Simulation summary

ruthenium dioxide (P4₂/mnm, tetragonal), migration of the argon interstitial, highest-lying saddle-point configuration for argon migration in the [001] direction, with 6 O and 6 Ru beside the migrating atom by r2SCAN meta-GGA (remark: run without spin, though r2SCAN would give the crystal moments) => shortest Ar-O interatomic distance 2.25 Å, shortest Ar-Ru interatomic distance 2.36 Å, distance from Ar to the nearest ideal O lattice site 1.63 Å, Ar jump distance 0.70 Å